{"compound": "Nb₃WS₆", "space_group": "R3, #146", "method": "PET-OMAD-S (machine-learned potential)", "min. optical phonon freq. at Γ (imag. as negative) [cm⁻¹]": 125.1}
{"compound": "Mn₂CrGaO₆", "space_group": "R3, #146", "method": "PET-OMat-S (machine-learned potential)", "Voigt–Reuss–Hill shear modulus [GPa]": 77.53, "Hill Young's modulus EH [GPa]": 201.7, "elastic constant C11 [GPa]": 292.5, "elastic constant C12 [GPa]": 129.6, "elastic constant C13 [GPa]": 105.7, "elastic constant C33 [GPa]": 258.5}
{"compound": "Hf₂VS₂Se₄", "space_group": "Cm, #8", "system": "with the lattice vectors of Hf₂TaS₂Se₄", "method": "DFT (LDA)", "density of states within about 0.2 eV of the Fermi energy [states/eV per atom]": 0.510, "near-EF spin polarization [%]": 82.35, "maximum spin magnetic moment on a single atom [Bohr magnetons]": 1.153}
{"compound": "ordered LaLiSi₀.₂₅Ge₀.₇₅", "space_group": "C2, #5", "system": "with the lattice vectors of La₄Zn₄SiGe₃", "method": "DFT-PBEsol", "density of states within about 0.4 eV of the Fermi energy [states/eV per atom]": 0.868}
{"compound": "BiSb₃S₂Se₂Te₂", "space_group": "Pm, #6", "system": "uniaxial [100] strain of -2.4%", "method": "rev-vdW-DF2", "calculated band-gap energy [eV]": 0.18}
{"compound": "Ni₂CuAuTe₈", "space_group": "C2/m, #12", "method": "PBEsol+DMFT", "max. long-lived d moment (PM state) [Bohr magnetons]": 0.107, "maximum equal-time d-shell moment [Bohr magnetons]": 1.015, "QP mass enhancement": 1.105}
{"compound": "MnGa4", "space_group": "Im-3m", "system": "+1.5% shear strain between [110] and [001]", "method": "DFT (LDA)", "remark": "not the ground state", "total magnetic moment per atom [Bohr magnetons per atom]": 0.08}
{"compound": "Pd₃Si₄", "space_group": "R-3m, #166", "method": "MACE-MPA-0 (machine-learned potential)", "min. optical phonon freq. at Γ (imag. as negative) [cm⁻¹]": 60.30}
{"compound": "RhCo₄Ga₅", "space_group": "P4/mmm, #123", "method": "BEEF-vdW", "remark": "doubtful: it includes the strain energy of another functional's geometry", "enthalpy of formation [eV atom⁻¹]": -0.31}
{"compound": "RhCo₃Ag", "space_group": "R3m, #160", "method": "BEEF-vdW", "density of states within about 0.2 eV of the Fermi energy [states/eV per atom]": 1.062, "near-EF spin polarization [%]": -64.42, "maximum spin magnetic moment on a single atom [Bohr magnetons]": 1.885}
{"compound": "Al₆Te₂Se₃S", "space_group": "P3m1, #156", "method": "B1WC", "calculated band-gap energy [eV]": 1.68}
{"compound": "Cs₂SnF₆", "space_group": "Fm-3m, #225", "method": "DFT-PBEsol", "Voigt–Reuss–Hill shear modulus [GPa]": 5.75, "Hill Young's modulus EH [GPa]": 15.30, "elastic constant C11 [GPa]": 22.76, "elastic constant C12 [GPa]": 11.11, "elastic constant C44 [GPa]": 5.70}
{"compound": "Cs₂AlH₅", "space_group": "P4/mmm, #123", "method": "r²SCAN+SOC", "enthalpy of formation [eV atom⁻¹]": -0.32}
{"compound": "BaMgO2", "space_group": "P4/mmm", "method": "MACE-MPA-0 (machine-learned potential)", "elastic constant C44 [GPa]": 54.62, "Poisson's ratio (Voigt–Reuss–Hill average)": 0.255, "longitudinal wave velocity of the polycrystalline aggregate [km/s]": 5.839, "polycrystalline transverse sound velocity [km/s]": 3.347, "Debye temperature from elastic constants [K]": 428.2}
{"compound": "Hf3TaSiGe", "space_group": "C2", "method": "DFT-PBEsol", "density of states within about 0.4 eV of the Fermi energy [states/eV per atom]": 0.409}
{"compound": "NbW₃S₄Se₄", "space_group": "Imm2, #44", "system": "uniaxial [001] strain of +2%", "method": "vdW-DF-C09", "density of states within about 0.4 eV of the Fermi energy [states/eV per atom]": 0.302}